At the PET-MAD-S 1.6 (machine-learned potential) level, AlBAs2 (R3m) (+3.6% uniaxial strain along [1-100]) shows a strain energy of 10.26 meV/atom and a uniaxial normal stress (compression negative) of 4.873 GPa.